Formula	Space group	System	Theory	Remark	Result	experiment
monoclinic Y<sub>2</sub>RuO<sub>6</sub>	P2<sub>1</sub>/c, no. 14	-	DFT-HSE06	-	computed smallest valence-to-conduction band separation at the same k-point 1.35 eV; computed SOC-corrected band gap 1.25 eV	-
cubic Yb<sub>2</sub>ZnSe<sub>4</sub>(310)	Fd-3m, no. 227	-	DFT-r2SCAN	-	specific surface energy 0.5 J m⁻²	-
Mg2Si	Fm-3m	-	DFT-HSE06	-	computed E<sub>g</sub> 0.6 eV	band gap 0.77 eV (cubic)
rhombohedral HfZrTaW<sub>3</sub>(20-25)	R3m, no. 160	-	DFT-r2SCAN	-	specific surface energy 3.1 J m⁻²	-
thallium indium disulfide-III	P6<sub>3</sub>/mmc, no. 194	-	r²SCAN+rVV10	-	max. AOFM for longitudinal acoustic waves 26.61 10⁻¹⁵ s³/kg; maximum Brillouin figure of merit n⁷p²/(ρv) 1214 10⁻⁹ m² s/kg; orientation-averaged dn/dp 20.03 10⁻³ per GPa; max. stress optical coefficient (SOC) 22.44 per TPa	-
La5IrS4	I4/m	-	DFT-r2SCAN	-	bulk modulus B<sub>0</sub> 73 GPa	-
Hf4GaSi	P4/mcc	-	DFT-r2SCAN	-	formation energy per atom -0.6 eV per atom	-
orthorhombic Mn<sub>3</sub>Ir<sub>5</sub>	Cmmm, no. 65	-	DFT-r2SCAN	-	bulk modulus B<sub>0</sub> 248 GPa	-
MgHg2Te3	Cc	-	DFT-r2SCAN	-	ε<sub>elec</sub> from r2SCAN 9.27	-
tetragonal Nd<sub>2</sub>SnTe	I4<sub>1</sub>/amd, no. 141	temperature: 300	Boltzmann equation in PET-OMat, on a structure that the potential relaxed and DFT didn't	without scattering by electrons; metallic, and in good metals electrons carry most of the heat; the lattice part leaves out scattering by electrons, so may be too high	κ<sub>ph</sub>,b (300 K, MLIP + BTE) 19.65 W/m·K; c-axis phonon thermal conductivity κ<sub>ph</sub> at room temperature (Boltzmann transport equation, MLFF) 13.95 W/m·K	-
beta-Al2TiO5	Cmcm	-	r²SCANh	-	formation energy per atom -3.3 eV per atom	formation enthalpy -2607 kJ/mol, or -3.3775 eV/atom (298 K)
trigonal zirconium diselenide (ZrSe<sub>2</sub>)	P-3m1, no. 164	temperature: 300	Boltzmann equation in PET-MAD, on a structure that the potential relaxed and DFT didn't	-	MLIP-BTE ⟨κ<sub>lat</sub>⟩ at room temperature 7.44 W/m·K; MLIP-BTE average κ<sub>lat</sub> at room temperature with no isotope scattering 7.54 W/m·K; MLIP-BTE average phonon linewidth normalized by frequency at room temperature 2.20 %; off-diagonal share of the lattice thermal conductivity at room temperature in an MLIP-based BTE calculation 1.00 %; four-phonon scattering rate normalized to the total rate for heat-carrying phonons at room temperature (BTE with MLP force constants) 8.0 %; κ-weighted median phonon MFP (MLIP, BTE, 300 K) 59.9 nm	-